With HISS, we obtain for interstitial Cu near the interface of amorphous HfO2 on amorphous In3GaZn2O8 (0.5 Å into the amorphous In3GaZn2O8 from interface 2, bonded to 4 O + 1 Zn at charge +3, bonded to 2 O + 1 Zn at charge +1) (remark: one site in one model; the glass itself may hold the carrier; includes a wider rearrangement of the stack) a transition level above valence band of amorphous In3GaZn2O8 (+2/+1) of 2.74 eV.